Calculated properties

Ti₃Pt₃Pb₂Si in P3m1, trigonal / PBEsol / elastic stiffness c13: 106.4 GPa / elastic stiffness c33: 221.5 GPa / elastic stiffness c44: 51.83 GPa / νH: 0.336 / polycrystalline longitudinal elastic wave velocity vl: 4.392 km s⁻¹ / polycrystalline transverse sound velocity: 2.181 km s⁻¹
Ti₃Ir₂NiAl₃ in P-62m, hexagonal, +4.5% biaxial strain in the (0001) plane, other dimensions held / HSE06 / theoretical band gap Eg: 0.0 eV
Pd₅Ge in R32, rhombohedral / PBEsol (remark: without LO-TO splitting) / highest optical phonon frequency at Γ: 230 1/cm
PbYAgS₂Se in Cmcm, orthorhombic, on the lattice of BaYAgS2Se / HSE06 (remark: without LO-TO splitting) / highest optical phonon frequency at Γ: 263 1/cm
HgInPTe in R3m, rhombohedral, -1.5% biaxial strain in the (10-10) plane / r2SCAN / density of states within about 0.2 eV of the Fermi energy: 0.019 states/eV per atom / E_strained − E_unstrained: 3.995 meV/atom / average of the two in-plane principal stresses (tension taken as positive): -1.433 GPa
BaMnGa₂Ge in P4/mmm, tetragonal, +1.2% biaxial strain in the (100) plane / HSE06 (remark: without LO-TO splitting) / highest optical phonon frequency at Γ: 321 1/cm
Ni₃In₂Ge in P6/mmm, hexagonal / SevenNet-0 (machine-learned potential) / E_f: -0.2 eV atom⁻¹
NiSnO₃ in R-3, rhombohedral, -2.25% uniaxial strain along [11-20], other dimensions held / r2SCAN / magnetic moment: 0.4 Bohr magnetons per atom
AlB2-type ZrB2 in P6/mmm, +2.25% shear strain between [11-20] and [1-100] / HSE06 / density of states within about 0.2 eV of the Fermi energy: 0.081 states/eV per atom / E_strained − E_unstrained: 4.501 meV/atom / tangential stress: 6.338 GPa
AlB₂N₂P in I-4m2, tetragonal, +1.5% uniaxial strain along [110] / r2SCAN / lowest Γ-point phonon frequency excluding acoustic modes (imaginary reported as negative): 273.2 1/cm
ordered Sc₀.₇₅Al₀.₂₅N in I4/mmm, tetragonal, -1% biaxial strain in the (001) plane / PBEsol on HSE06 bands with spin–orbit coupling / μn (directional avg., T = 300 K): 267.1 cm² V⁻¹ s⁻¹ / electron mobility (strain-plane average, 300 K): 279.7 cm² V⁻¹ s⁻¹ / electron mobility perpendicular to the strained plane at 300 K: 241.9 cm² V⁻¹ s⁻¹ / 300 K hole mobility μp, avg. over crystal directions: 173.8 cm² V⁻¹ s⁻¹ / 300 K average hole mobility in the plane of the applied strain: 198.3 cm² V⁻¹ s⁻¹ / mobility of holes along the normal to the strained plane at T = 300 K: 124.9 cm² V⁻¹ s⁻¹
ordered La₃As₁.₅P₀.₅ in Cm, monoclinic / r2SCAN / volume per atom: 34 Å³ per atom
NbOI₃ in C2/m, monoclinic / rVV10 / E_f: -1.4 eV atom⁻¹
Zn₂GaNO₂ in Cmc2₁, orthorhombic / PBEsol / lowest Γ-point phonon frequency excluding acoustic modes (imaginary reported as negative): 102.4 1/cm
Na2Tl2Se5S in Cm / LDA (remark: doubtful: it includes the strain energy of another functional's geometry) / E_f: -0.4 eV atom⁻¹
Cu₂SiO₃ in Cmc2₁, orthorhombic, -1.6% biaxial strain in the (100) plane / PET-MAD-S 1.6+D3(BJ) (machine-learned potential) / lowest Γ-point phonon frequency excluding acoustic modes (imaginary reported as negative): 54.41 1/cm